Simulation summary

[r2SCAN+U with independent particles and HSE06's gap, at long wavelengths] inverse spinel NiFe2O4 (Imma), gap: HSE06, wavelength: 589, thickness: 50: static refractive index in the independent-particle approximation = 2.26, independent-particle birefringence Δn in the long-wavelength limit = 0.070 [experiment: NiFe2O4 (trevorite, Fd-3m): refractive index 2.3 (at 589 nm)]
[r2SCAN] Cr2MnSe2S2 (#216): maximum local magnetic moment = 4.21 Bohr magnetons, magnetisation μ0M = 0.50 T, energy of the lowest non-ferromagnetic order relative to the ferromagnetic state = -8 meV per magnetic atom [experiment: Cr2MnSe2S2 (spinel, Fd-3m): saturation moment per atom 0.369 μB (1.5 K, extrapolated to zero field, magnetization)]
[r2SCAN] Ba9Nb2OCN10 (#2): bulk elastic modulus = 60 GPa
[BSE on r2SCAN] RbSrCO3F (#187): C K-edge linear dichroism = 26.60 Mb, BSE depth of the lowest-energy C K-edge XAS peak below the CBM = 5.5 eV
[r2SCAN+rVV10] InPdLi2 (#216): volume = 15.9 Å^3/atom
[r2SCAN+rVV10] ordered In0.875Al0.125P (#216): calculated bandgap = 1.34 eV
[r2SCAN+rVV10] Bi2ZnBa (#139): heat of formation = -0.62 eV per atom
[Boltzmann equation in r2SCAN+U] GaMoO3 (C2/c) (remark: without scattering by spins): ratio of maximum to minimum directional lattice thermal conductivity at 300 K from the Boltzmann transport equation with r2SCAN+U = 1.48, smallest principal value of the lattice thermal conductivity tensor at 300 K from the Boltzmann transport equation with r²SCAN+U = 11.83 W/mK, r2SCAN+U BTE lattice thermal conductivity κ_lat at 300 K, averaged over x, y and z = 14.49 W/mK
[r2SCAN+rVV10] Na2AsTe3 (#14): bulk elastic modulus = 17 GPa
[r2SCAN+rVV10] lautite (CuAsS): daylight transmittance at a film thickness of 10 nm = 37 %, −ε1/ε2 at 633 nm = 0.00, reflectance at 633 nm = 35 %, difference in %R between polarizations (λ = 633 nm) = 5 points
[r2SCAN] ordered ScIn1.5Al0.5(131) surface (#65): γ_surf = 0.97 J/m^2
[Boltzmann equation in r2SCAN] ordered Ga0.75Al0.25N (#6): fraction of the phonon thermal conductivity carried by interband tunneling at 300 K (r2SCAN BTE) = 0.00 %, max-to-min anisotropy ratio of the phonon thermal conductivity at 300 K from r²SCAN BTE calculations = 1.30, r2SCAN BTE phonon thermal conductivity κph in the direction of poorest heat conduction at 300 K = 126.53 W/mK, mean phonon Γ/ω at 300 K (r2SCAN BTE) = 0.30 %, r2SCAN direction-averaged lattice thermal conductivity κL at 300 K = 141.0 W/mK